Calculated properties

In₆GaSn₂(100) (C2/m, #12), 18.6 Å film
functional: HSE06
work function Φ: 4.10 eV